The (100) surface plane of Ni4GeSi (space group Pmn21) (5.6 Å film) was studied in DFT (LDA), where its work function φ equals 4.98 eV.

The (100) surface of La3CoBi (space group I4/mcm) (14.9 Å film) was studied in DFT-HSE06, where its work function φ equals 2.21 eV.